Computed values

Q: What does r²SCAN+D3(BJ) give for orthorhombic AuC6F5 in Cmcm?
A: The conduction-band effective mass is 0.90 m₀.

Q: What does HSE06+D3 give for monoclinic C2H6N4Se2 in P21/c?
A: The lowest zone-centre optic mode frequency (negative when imaginary) is 48.92 cm-1.

Q: What does PBEsol give for CoNi2In3 in P-3m1?
A: The E_f is -0.04 eV/atom.

Task: estimate the MVS result for rhombohedral CuLi3F6 in R3.
Answer: maximum local spin moment 1.166 μB

Task: estimate the PBEsol result for monoclinic Pt4CoMn3 in C2/m (remark: not the ground state).
Answer: density of states within about 0.2 eV of the Fermi energy 0.930 states/eV per atom, spin polarization near the Fermi level 27.45 % and maximum local spin moment 3.534 μB

Q: What does MACE-MPA-0 (machine-learned potential) give for NbIrCoCu in F-43m?
A: The V/N is 14.0 Å³/atom.

Q: What does optB88-vdW give for HfPdFeGa in F-43m (remark: not the ground state; doubtful: it includes the strain energy of another functional's geometry)?
A: The E_f is -0.45 eV/atom.

Q: What does PBEsol give for rhombohedral TbNaSe2 in R-3m (-3% biaxial strain in the (11-20) plane)?
A: The V/N is 24.1 Å³/atom.

Task: estimate the r2SCAN result for tetragonal Zr4CN in I-4m2.
Answer: E_f -1.07 eV/atom

Q: What does r2SCAN give for AuAg2In4 in C2/m?
A: The density of states within about 0.2 eV of the Fermi energy is 0.388 states/eV per atom.

Q: What does HSE06 give for orthorhombic AlGaInN3 in Pmm2 (Pmm2 order with 20% unlike pairs) (remark: doubtful: it includes the strain energy of another functional's geometry)?
A: The relative energy vs. the Pmm2 ordering with 60% heteroatomic pairs is 3.586 meV/atom.

Q: What does PBEsol give for tetragonal CuSrSeF in P4/nmm?
A: The conduction-band effective mass is 0.24 m₀.

Q: What does revTPSS give for Fe2MnPd in Fm-3m?
A: The calculated band-gap energy is 0.00 eV.

Q: What does LDA (VWN) give for monoclinic Pt3NiZr4Ge4 in Pm?
A: The calculated band-gap energy is 0.00 eV.

Task: estimate the GLLB-SC result for cubic AlTlCs2Cl6 in Fm-3m.
Answer: directionally averaged hole effective mass (harmonic mean) 1.440 m₀

Q: What does PBEsol give for trigonal Pd2LaCaAs2 in P-3m1 (-2.25% biaxial strain in the (0001) plane)?
A: The density of states within about 0.2 eV of the Fermi energy is 0.241 states/eV per atom, the strain energy is 17.97 meV/atom and the average in-plane stress (σ_xx + σ_yy)/2 (tensile > 0) is -6.255 GPa.